Calculated properties

## cyclo[CH(SiCl$_2$)CHCHCHCH] adsorbed on a Mo/Si-terminated tetragonal MoSi$_2$(110) slab
rev-vdW-DF2 results
net adsorbate charge (Bader partitioning of the electron density): -1.78 e
work function shift on adsorption at 1 adsorbate per 1.25 nm²: 0.19 eV
largest harmonic frequency of the adsorbed species: 3091 cm^-1

## HF adsorbed on Si-terminated Mo$_3$Si(110) precovered with 17.7 F per nm², supercell area of 1.35 nm²
rev-vdW-DF2 results
remark: the surface itself rearranges
net adsorbate charge (Bader partitioning of the electron density): 0.00 e
adsorption-induced work function change: 0.31 eV
largest harmonic frequency of the adsorbed species: 3858 cm^-1

## SiCl4 adsorbed on Si-terminated IrSi(011) (axes b < a < c) precovered with 7.6 Si per nm², 1.57 nm² cell
rev-vdW-DF2 results
net adsorbate charge (Bader partitioning of the electron density): -0.04 e
adsorption-induced work function change: -0.09 eV
largest harmonic frequency of the adsorbed species: 593 cm^-1

## MoO2I2 adsorbed on Mo(321) precovered with 16.2 B per nm², 1.11 nm² cell
rev-vdW-DF2 results
remark: it may split as it lands; the search may have missed a lower arrangement of the layer
net adsorbate charge (Bader partitioning of the electron density): -1.68 e
adsorption-induced work function change: 0.47 eV
largest harmonic frequency of the adsorbed species: 698 cm^-1

## H$_2$O$_2$ adsorbed on the (111) face of iridium with an existing adlayer of 1.9 EtCp/nm², supercell area of 1.61 nm²
rev-vdW-DF2 results
net adsorbate charge (Bader partitioning of the electron density): -0.08 e
adsorption-induced work function change: 0.12 eV
largest harmonic frequency of the adsorbed species: 3294 cm^-1

## RuCp2 adsorbed on Ru(0001) precovered with 3.8 CO per nm², supercell area of 1.59 nm²
rev-vdW-DF2 results
net adsorbate charge (Bader partitioning of the electron density): 0.18 e
adsorption-induced work function change: -1.28 eV
largest harmonic frequency of the adsorbed species: 3155 cm^-1

## trisilylamine adsorbed on hydroxylated monoclinic HfO2(-111), with 2.3 terminal OH, 2.3 bridging OH and 2.3 H2O per nm², coverage 0.76 per nm², intact
r²SCAN+rVV10 results
Bader net charge on the adsorbed molecule or its fragments: 0.22 e
change in vacuum level on adsorption: 0.37 eV

## Co(Me-amd)2 adsorbed on Si-terminated CoSi2(111) precovered with 8.1 Cl per nm², 1.49 nm² cell, Me-amd: N,N'-dimethylacetamidinate
rev-vdW-DF2 results
remark: the surface itself rearranges; includes a transfer of charge that depends on the cell, and is probably overstated
net adsorbate charge (Bader partitioning of the electron density): 0.66 e
adsorption-induced work function change: -1.39 eV
largest harmonic frequency of the adsorbed species: 3058 cm^-1